crystal; case; theory; remark; result
aqueous cleavage of the Ge-Ge bond of GeH3-GeH3 (a cluster model of germanium) by water; direct reaction in pure water with 3 more waters included explicitly, no intermediate adduct; PBE0-D3(BJ)/SMD//B3LYP-D4; this method missed its lab check; "G(reactant complex) − G(separated reactants) at 25 °C 20.5 kJ/mol; Gibbs energy with respect to the infinitely separated reactants of the intermediate with the bond cleaved and a new group attached to the centre at 25 °C 142.4 kJ/mol; relative free energy of the second transition structure (H transfer) at 25 °C, with the sum of the isolated reactants set to zero 144.2 kJ/mol; G_rel of the product complex (25 °C, reference: infinitely separated reactants) 42.3 kJ/mol"
the aqueous cleavage of the Si-C bond of Si(OSiH3)(OH)2-CH3 (a cluster model of a low-k organosilicate) by F⁻; 3 further explicit waters, etchant at 1 mol/L, associative path; DLPNO-CCSD(T)/CBS//B3LYP-D4 plus ωB97M-V/SMD solvation; this method missed its lab check; "G(reactant complex) − G(separated reactants) at 25 °C 25.0 kJ/mol; activation free energy from the separated reactants to the first transition state (Si–F bond formation) at 25 °C 63.6 kJ/mol; Gibbs free energy of the intermediate (adduct) relative to the separated reactants at 25 °C 44.2 kJ/mol; Gibbs free energy of TS2 (Si–C bond cleavage with H transfer) relative to the separated reactants at 25 °C 166.1 kJ/mol; G_rel of the product complex (25 °C, reference: infinitely separated reactants) -66.0 kJ/mol"
aqueous-phase acidic hydrolysis of the silicon–nitrogen bond by H₃O⁺ in silicon nitride modeled as the Si(NH₂)₂F-NH₂ cluster; 3 additional explicit water molecules, 1 M etchant, associative mechanism; DLPNO-CCSD(T)/CBS//B3LYP-D4 plus ωB97M-V/SMD solvation; this method missed its lab check; "G(reactant complex) − G(separated reactants) at 25 °C -4.1 kJ/mol; activation free energy from the separated reactants to the first transition state (Si–O bond formation) at 25 °C 7.3 kJ/mol; relative Gibbs energy of intermediate 1 (adduct, 25 °C, separated reactants = 0) -24.2 kJ/mol; relative Gibbs energy of the adduct INT2 (25 °C, separated reactants as zero) -24.5 kJ/mol; free energy of adduct intermediate IM3 with respect to the isolated reactants at 25 °C -12.9 kJ/mol; Gibbs free energy of the fourth intermediate (adduct) relative to the separated reactants at 25 °C -84.1 kJ/mol"
wet-chemical oxidation of the germanium–silicon bond in Ge(SiH₃)(OH)₂–SiH₃ (SiGe cluster model) by aqueous peracetic acid; 3 more waters included explicitly, 1 mol dm⁻³ etchant, oxidation proceeds stepwise; LC-ωPBE-D3(BJ)/SMD//B3LYP-D4; this method missed its lab check; "G(reactant complex) − G(separated reactants) at 25 °C 18.3 kJ/mol; free energy of activation from the separated reactants to the first transition state at 25 °C (Ge–O bond formation with 3 hydrogen transfers) 67.2 kJ/mol; relative Gibbs energy of intermediate 1 (adduct, 25 °C, separated reactants = 0) 31.5 kJ/mol; Gibbs energy of the second transition state relative to the separated reactants (Si-O forms and Ge-O breaks, 25 °C) 78.1 kJ/mol; Gibbs energy of the second intermediate relative to the separated reactants (with the bond whole, 25 °C) 70.4 kJ/mol; Gibbs energy of the third transition state relative to the separated reactants (Ge-O forms, Ge-Si breaks, O-O breaks and 2 H transfers, 25 °C) 87.8 kJ/mol"